Computed values

Q: What does r2SCAN + T-matrix and Boltzmann transport give for the S_P defect in zincblende GaP (space group No. 216) (charge +1, no free-carrier scattering, 1e20 defects/cm³) (remark: this method missed its lab check on dopants that give free carriers; the defect's scattering is probably a little low)?
A: The mean phonon-defect scattering rate from the force-constant change alone (0.5 THz) is 0.00092 ns⁻¹, the mean phonon-defect scattering rate from the force-constant change alone (1 THz) is 0.018 ns⁻¹, the mean phonon-defect scattering rate from the force-constant change alone (1.5 THz) is 0.15 ns⁻¹, the mean phonon-defect scattering rate from the force-constant change alone (2 THz) is 1.1 ns⁻¹ and the mean phonon-defect scattering rate from the force-constant change alone (3 THz) is 17 ns⁻¹.

Q: What does PBEsol (partly with r2SCAN force constants) + T-matrix and Boltzmann transport give for the Gd_Ga defect in zincblende GaAs (space group No. 216) (neutral, 1e20 defects/cm³) (remark: the same calculation in r2SCAN missed its lab check; from a small supercell, whose images affect the defect strongly)?
A: The mean phonon-defect scattering rate from the force-constant change alone (0.5 THz) is 0.30 ns⁻¹, the mean phonon-defect scattering rate from the force-constant change alone (1 THz) is 13 ns⁻¹, the mean phonon-defect scattering rate from the force-constant change alone (1.5 THz) is 110 ns⁻¹, the mean phonon-defect scattering rate from the force-constant change alone (2 THz) is 90 ns⁻¹, the mean phonon-defect scattering rate from the force-constant change alone (3 THz) is 48 ns⁻¹ and the mean phonon-defect scattering rate from the force-constant change alone (4 THz) is 5.4 ns⁻¹.

Q: What does HSE06 (partly with r2SCAN force constants) + T-matrix and Boltzmann transport give for the W_Ga defect in GaInZnO4 (space group No. 160) (ordered model, charge +3, no free-carrier scattering, 1e20 defects/cm³) (remark: the same calculation in r2SCAN missed its lab check on dopants that give free carriers; the defect's scattering is probably a little low; the real, disordered material conducts heat much less well)?
A: The mean phonon-defect scattering rate from the force-constant change alone (0.5 THz) is 0.028 ns⁻¹, the mean phonon-defect scattering rate from the force-constant change alone (1 THz) is 0.40 ns⁻¹, the mean phonon-defect scattering rate from the force-constant change alone (1.5 THz) is 1.9 ns⁻¹, the mean phonon-defect scattering rate from the force-constant change alone (2 THz) is 7.2 ns⁻¹, the mean phonon-defect scattering rate from the force-constant change alone (3 THz) is 63 ns⁻¹ and the mean phonon-defect scattering rate from the force-constant change alone (4 THz) is 95 ns⁻¹.

Q: What does PBEsol (partly with r2SCAN force constants) + T-matrix and Boltzmann transport give for Co on In's site in bixbyite In2O3 (space group Ia-3) (S6-symmetric In site, neutral, 1e20 defects/cm³) (remark: the same calculation in r2SCAN missed its lab check)?
A: The mean phonon-defect scattering rate from the force-constant change alone (0.5 THz) is 0.012 ns⁻¹, the mean phonon-defect scattering rate from the force-constant change alone (1 THz) is 0.15 ns⁻¹, the mean phonon-defect scattering rate from the force-constant change alone (1.5 THz) is 0.71 ns⁻¹, the mean phonon-defect scattering rate from the force-constant change alone (2 THz) is 2.5 ns⁻¹, the mean phonon-defect scattering rate from the force-constant change alone (3 THz) is 26 ns⁻¹ and the mean phonon-defect scattering rate from the force-constant change alone (4 THz) is 38 ns⁻¹.

Q: What does r2SCAN + T-matrix and Boltzmann transport give for Be on Ga's site in wurtzite GaN (space group P63mc) (charge -1, no free-carrier scattering, 1e20 defects/cm³) (remark: this method missed its lab check on dopants that give free carriers; the defect's scattering is probably a little low)?
A: The mean phonon-defect scattering rate from the force-constant change alone (1 THz) is 0.0066 ns⁻¹, the mean phonon-defect scattering rate from the force-constant change alone (1.5 THz) is 0.045 ns⁻¹, the mean phonon-defect scattering rate from the force-constant change alone (2 THz) is 0.19 ns⁻¹, the mean phonon-defect scattering rate from the force-constant change alone (3 THz) is 1.6 ns⁻¹, the mean phonon-defect scattering rate from the force-constant change alone (4 THz) is 11 ns⁻¹ and the mean phonon-defect scattering rate from the force-constant change alone (6 THz) is 32 ns⁻¹.

Q: What does PBEsol (partly with r2SCAN force constants) + T-matrix and Boltzmann transport give for C on O's site in α-Al2O3 (space group R-3c) (charge -2, no free-carrier scattering, 1e20 defects/cm³) (remark: the same calculation in r2SCAN missed its lab check on dopants that give free carriers; the defect's scattering is probably a little low; the change in the bonds probably reaches beyond the atoms calculated)?
A: The mean phonon-defect scattering rate from the force-constant change alone (2 THz) is 0.46 ns⁻¹, the mean phonon-defect scattering rate from the force-constant change alone (3 THz) is 2.4 ns⁻¹, the mean phonon-defect scattering rate from the force-constant change alone (4 THz) is 8.6 ns⁻¹, the mean phonon-defect scattering rate from the force-constant change alone (6 THz) is 120 ns⁻¹, the mean phonon-defect scattering rate from the force-constant change alone (8 THz) is 150 ns⁻¹ and the mean phonon-defect scattering rate from the force-constant change alone (12 THz) is 170 ns⁻¹.

Q: What does r2SCAN + T-matrix and Boltzmann transport give for the O_C defect in 4H-SiC (4H polytype, hexagonal (h) C site, charge +2, no free-carrier scattering, 1e20 defects/cm³) (remark: this method missed its lab check on dopants that give free carriers; the defect's scattering is probably a little low)?
A: The mean phonon-defect scattering rate from the force-constant change alone (2 THz) is 0.18 ns⁻¹, the mean phonon-defect scattering rate from the force-constant change alone (3 THz) is 1.2 ns⁻¹, the mean phonon-defect scattering rate from the force-constant change alone (4 THz) is 6.4 ns⁻¹, the mean phonon-defect scattering rate from the force-constant change alone (6 THz) is 220 ns⁻¹, the mean phonon-defect scattering rate from the force-constant change alone (8 THz) is 60 ns⁻¹ and the mean phonon-defect scattering rate from the force-constant change alone (12 THz) is 92 ns⁻¹.

Task: estimate the r2SCAN + T-matrix and Boltzmann transport result for the Au_Mg defect in MgO (space group No. 225) (charge -1, no free-carrier scattering, 1e20 defects/cm³) (remark: this method missed its lab check on dopants that give free carriers; the defect's scattering is probably a little low).
Answer: mean phonon-defect scattering rate from the force-constant change alone (2 THz) 1.0 ns⁻¹, mean phonon-defect scattering rate from the force-constant change alone (3 THz) 5.3 ns⁻¹, mean phonon-defect scattering rate from the force-constant change alone (4 THz) 84 ns⁻¹, mean phonon-defect scattering rate from the force-constant change alone (6 THz) 73 ns⁻¹, mean phonon-defect scattering rate from the force-constant change alone (8 THz) 130 ns⁻¹ and mean phonon-defect scattering rate from the force-constant change alone (12 THz) 190 ns⁻¹